Simulation summary

| Crystal | Space group | System | Theory | Remark | Result | measured |
|---|---|---|---|---|---|---|
| SrAgO2 | P4/mmm, No. 123 | - | GGA-PBEsol | - | second-order elastic constant C13 29.75 GPa; second-order elastic constant C33 138.8 GPa; second-order elastic constant C44 28.25 GPa; νH 0.285; vL (polycrystal) 5.227 km/s; transverse elastic wave velocity in the polycrystal 2.864 km/s | - |
| B35 iron monogermanide | - | - | GGA-PBEsol | - | second-order elastic constant C13 86.61 GPa; second-order elastic constant C33 275.9 GPa; second-order elastic constant C44 77.06 GPa; largest atomic spin magnetic moment 1.371 Bohr magnetons; νH 0.292; vL (polycrystal) 6.001 km/s | ordered moment 1.67 μB (hexagonal, for Fe, 4.2 K) |
| HfGeN2O | I4mm | - | r²SCAN | - | second-order elastic constant C13 102.0 GPa; second-order elastic constant C33 318.8 GPa; second-order elastic constant C44 20.61 GPa; νH 0.393 | - |
| Be2STe | I-42d, No. 122 | - | r²SCAN | - | second-order elastic constant C13 49.26 GPa; second-order elastic constant C33 127.7 GPa; second-order elastic constant C44 67.97 GPa; νH 0.208; vL (polycrystal) 6.030 km/s; transverse elastic wave velocity in the polycrystal 3.661 km/s | - |
| Co2VSi2 | I4/mmm, No. 139 | keeping the Co2ZrSi2 lattice | r²SCAN | - | second-order elastic constant C13 109.2 GPa; second-order elastic constant C33 235.2 GPa; second-order elastic constant C44 55.64 GPa; largest atomic spin magnetic moment 2.080 Bohr magnetons; νH 0.307; vL (polycrystal) 6.098 km/s | - |
| Bi3O4Br | P4/mmm, No. 123 | - | r²SCAN | - | second-order elastic constant C13 33.25 GPa; second-order elastic constant C33 78.66 GPa; second-order elastic constant C44 22.79 GPa; νH 0.284; vL (polycrystal) 3.633 km/s; transverse elastic wave velocity in the polycrystal 1.997 km/s | - |
| CuCNTe | P6_3mc, No. 186 | - | GGA-PBEsol | - | second-order elastic constant C13 24.80 GPa; second-order elastic constant C33 157.1 GPa; second-order elastic constant C44 7.57 GPa; median photon energy of the optical transitions 4.447 eV; νH 0.350; vL (polycrystal) 3.951 km/s | - |
| Mn2Ru3Pt2Ni3 | P4/mmm | - | r²SCAN | doubtful | second-order elastic constant C13 173.8 GPa; second-order elastic constant C33 299.8 GPa; second-order elastic constant C44 127.9 GPa; largest atomic spin magnetic moment 3.929 Bohr magnetons; νH 0.293; vL (polycrystal) 5.404 km/s | - |
| La2Rh4FeAs3 | P-4m2 | - | r²SCAN | - | second-order elastic constant C13 119.0 GPa; second-order elastic constant C33 220.5 GPa; second-order elastic constant C44 69.28 GPa; largest atomic spin magnetic moment 3.062 Bohr magnetons; νH 0.325; vL (polycrystal) 5.009 km/s | - |
| Ca4NiS6 | R-3c | - | r²SCAN | - | second-order elastic constant C13 25.26 GPa; second-order elastic constant C33 95.81 GPa; second-order elastic constant C44 22.08 GPa; νH 0.280; vL (polycrystal) 5.321 km/s; transverse elastic wave velocity in the polycrystal 2.942 km/s | - |
| Pt2Si | I4/mmm | - | GGA-PBEsol | - | second-order elastic constant C13 192.3 GPa; second-order elastic constant C33 260.1 GPa; second-order elastic constant C44 65.06 GPa; νH 0.363; vL (polycrystal) 4.623 km/s; transverse elastic wave velocity in the polycrystal 2.142 km/s | - |
| MgNa2SiSe4 | I-42m | - | GGA-PBEsol | - | second-order elastic constant C13 24.77 GPa; second-order elastic constant C33 55.99 GPa; second-order elastic constant C44 0.48 GPa; νH 0.437 | - |
| Sc2OsAu | P4/mmm, No. 123 | - | r²SCAN | - | second-order elastic constant C13 108.2 GPa; second-order elastic constant C33 156.5 GPa; second-order elastic constant C44 64.86 GPa; νH 0.319; vL (polycrystal) 4.356 km/s; transverse elastic wave velocity in the polycrystal 2.248 km/s | - |
| RbNa2Ag3P2 | R-3m | - | GGA-PBEsol | - | second-order elastic constant C13 22.72 GPa; second-order elastic constant C33 59.70 GPa; second-order elastic constant C44 20.64 GPa; νH 0.290; vL (polycrystal) 3.515 km/s; transverse elastic wave velocity in the polycrystal 1.911 km/s | - |
| Be3Zn3Se5Te | P3m1, No. 156 | - | GGA-PBEsol | - | second-order elastic constant C13 35.55 GPa; second-order elastic constant C33 150.2 GPa; second-order elastic constant C44 27.13 GPa; νH 0.283; vL (polycrystal) 4.709 km/s; transverse elastic wave velocity in the polycrystal 2.589 km/s | - |
| MnPtAl | P6_3/mmc, No. 194 | - | BEEF-vdW | - | second-order elastic constant C13 56.24 GPa; second-order elastic constant C33 139.0 GPa; second-order elastic constant C44 27.47 GPa; largest atomic spin magnetic moment 3.646 Bohr magnetons; νH 0.326; vL (polycrystal) 4.140 km/s | - |
| MgMnSi | P4/nmm, No. 129 | - | GGA-PBEsol | - | second-order elastic constant C13 57.26 GPa; second-order elastic constant C33 179.1 GPa; second-order elastic constant C44 50.64 GPa; largest atomic spin magnetic moment 1.790 Bohr magnetons; νH 0.265; vL (polycrystal) 6.718 km/s | - |
| Fr2TiH6 | P-3m1, No. 164 | - | r²SCAN | - | second-order elastic constant C13 6.73 GPa; second-order elastic constant C33 15.15 GPa; second-order elastic constant C44 8.28 GPa; νH 0.251; vL (polycrystal) 2.247 km/s; transverse elastic wave velocity in the polycrystal 1.295 km/s | - |
| CsLaOTe | R3m, No. 160 | - | GGA-PBEsol | - | second-order elastic constant C13 16.73 GPa; second-order elastic constant C33 61.27 GPa; second-order elastic constant C44 10.24 GPa; νH 0.319; vL (polycrystal) 3.195 km/s; transverse elastic wave velocity in the polycrystal 1.648 km/s | - |
| Sc5Co4Ge | P4/mmm, No. 123 | - | r²SCAN | - | second-order elastic constant C13 61.93 GPa; second-order elastic constant C33 167.9 GPa; second-order elastic constant C44 61.62 GPa; largest atomic spin magnetic moment 1.317 Bohr magnetons; orbital magnetic moment μL of the most magnetic species 0.045 Bohr magnetons; νH 0.245 | - |
| Zr2MnFeIr2Al2 | P-4m2, No. 115 | - | rVV10 | - | second-order elastic constant C13 136.6 GPa; second-order elastic constant C33 279.9 GPa; second-order elastic constant C44 91.56 GPa; largest atomic spin magnetic moment 1.028 Bohr magnetons; magnetocrystalline anisotropy energy (positive for an easy axis) -0.041 meV atom⁻¹; magnetocrystalline anisotropy energy density (positive for an easy axis) -0.425 MJ/m³ | - |
| IrTeF | P3m1, No. 156 | - | LDA | doubtful: it relaxed to a cell whose proportions differ from the given one's by over 8% | second-order elastic constant C13 63.16 GPa; second-order elastic constant C33 67.41 GPa; second-order elastic constant C44 26.69 GPa; νH 0.344 | - |
| tungsten disulphide | R-3m, No. 166 | - | HSE06+D3(BJ) | - | second-order elastic constant C13 19.19 GPa; second-order elastic constant C33 94.23 GPa; second-order elastic constant C44 35.33 GPa; νH 0.128 | - |
| TaMnPd6 | P4/mmm | - | r²SCAN | - | second-order elastic constant C13 144.6 GPa; second-order elastic constant C33 260.9 GPa; second-order elastic constant C44 107.8 GPa; largest atomic spin magnetic moment 4.370 Bohr magnetons; orbital magnetic moment μL of the most magnetic species 0.010 Bohr magnetons; νH 0.299 | - |